We ran HSE06-D3(BJ)//r2SCAN+rVV10 with a ωB97M-V cluster correction on the reaction O-H* + O-Ga(OH)2* → (O)2Ga(OH)* + H2O (condensation; following O-H* + GaMe3 → O-GaMe2* + CH4 and then O-GaMe2* + H2O → O-GaMe(OH)* + CH4 and then O-GaMe(OH)* + H2O → O-Ga(OH)2* + CH4; the grafted Ga is bonded to one O and one OH of the surface) on amorphous SiO2 with a surface OH density of 4.1 nm⁻² (1.45 nm² supercell) (remark: not checked against measurements; one patch of a glass that a learned potential made) and found that its reaction energy to the separated products is 0.70 eV, its energy of reaction to the adsorbed products, without desorption is -0.35 eV and its E_des of the gas-phase product is 1.05 eV.